AlNb<sub>3</sub>C (space group Cmcm), neutral antisite Al on the Nb sublattice (15-fold site), supercell of 30 atoms by HSE -> density of states within about 0.4 eV of the Fermi energy 0.355 states/eV per atom
Al<sub>2</sub>MoTi<sub>3</sub> (space group P-3m1) by HSE -> density of states within about 0.4 eV of the Fermi energy 0.320 states/eV per atom
Al<sub>2</sub>Co<sub>2</sub>RhIrTi<sub>2</sub> (space group P-4m2) by r²SCAN -> density of states within about 0.4 eV of the Fermi energy 0.306 states/eV per atom, spin polarization near E<sub>F</sub> 95.77 %, maximum local spin moment 1.284 μ_B
CoMnNbHf (space group F-43m) by r²SCAN -> density of states within about 0.4 eV of the Fermi energy 0.521 states/eV per atom, spin polarization near E<sub>F</sub> 49.04 %, maximum local spin moment 1.400 μ_B